Simulation summary

hexagonal Al4Ge2Sr3 in #189 was studied in r2SCAN meta-GGA, where its average Bader charge of Sr equals 1.29 e, its average Bader charge of Al equals -0.11 e and its average Bader charge of Ge equals -1.70 e.